DFT results

According to r2SCAN, Ca₄Sb₂Te (space group I-42d, No. 122) has a volumetric mass density of 4.14 g/cc, a decomposition energy (negative if stable) of -15 meV per atom and a crystal binding energy relative to isolated atoms of 3.68 eV per atom.

At the r2SCAN level, B2 nickel monoaluminide (space group Pm-3m, No. 221) shows a volumetric mass density of 6.06 g/cc, a decomposition energy (negative if stable) of -57 meV per atom, a crystal binding energy relative to isolated atoms of 4.80 eV per atom and an electronic density of states at the Fermi level N(EF) of 0.395 per eV per atom. Experimentally, it has a density of 5.9 g/cm³ (B2).

According to r2SCAN, TiCuAl2 (space group P4/mmm) has a volumetric mass density of 4.75 g/cc, a decomposition energy (negative if stable) of -4 meV per atom, a crystal binding energy relative to isolated atoms of 4.35 eV per atom and an electronic density of states at the Fermi level N(EF) of 0.43 per eV per atom.

At the r²SCAN+rVV10 level, aluminum monoselenide (space group P6₃/mmc, No. 194) shows a volumetric mass density of 3.51 g/cc, a decomposition energy (negative if stable) of 11 meV per atom and a crystal binding energy relative to isolated atoms of 4.04 eV per atom.

At the r2SCAN level, Ca₂GaSbN₄ (space group Pmn2₁, No. 31) shows a volumetric mass density of 4.45 g/cc, a decomposition energy (negative if stable) of 132 meV per atom and a crystal binding energy relative to isolated atoms of 4.17 eV per atom.

At the r²SCAN+rVV10 level, Ag3SbSe4 (space group I-42m) shows a volumetric mass density of 5.82 g/cc, a decomposition energy (negative if stable) of 52 meV per atom, a crystal binding energy relative to isolated atoms of 3.01 eV per atom and an electronic density of states at the Fermi level N(EF) of 0.00 per eV per atom.

At the r²SCAN+rVV10 level, MgIn₂SnAs₄ (space group I-42m, No. 121) shows a volumetric mass density of 5.03 g/cc, a decomposition energy (negative if stable) of 0 meV per atom and a crystal binding energy relative to isolated atoms of 3.23 eV per atom.

According to r²SCAN+rVV10, Sc₃Pt₂ (space group I4/mmm, No. 139) has a volumetric mass density of 9.31 g/cc, a decomposition energy (negative if stable) of 91 meV per atom, a crystal binding energy relative to isolated atoms of 6.02 eV per atom and an electronic density of states at the Fermi level N(EF) of 0.52 per eV per atom.

According to r2SCAN, Ba3Rh3Tl (space group Cmcm) has a volumetric mass density of 7.94 g/cc, a decomposition energy (negative if stable) of 15 meV per atom, a crystal binding energy relative to isolated atoms of 3.79 eV per atom and an electronic density of states at the Fermi level N(EF) of 0.57 per eV per atom.

At the r2SCAN level, Ca4Ni4Ge3 (space group Cmcm) shows a volumetric mass density of 4.83 g/cc, a decomposition energy (negative if stable) of -10 meV per atom, a crystal binding energy relative to isolated atoms of 4.04 eV per atom and an electronic density of states at the Fermi level N(EF) of 0.42 per eV per atom.

According to PBEsol, CoN (space group F-43m) has a volumetric mass density of 6.55 g/cc, a decomposition energy (negative if stable) of 24 meV per atom and an electronic density of states at the Fermi level N(EF) of 0.71 per eV per atom.

At the r2SCAN level, Fe8Co2Si (space group C2/m) shows a volumetric mass density of 7.85 g/cc, a decomposition energy (negative if stable) of 16 meV per atom, a crystal binding energy relative to isolated atoms of 4.84 eV per atom and an electronic density of states at the Fermi level N(EF) of 0.40 per eV per atom.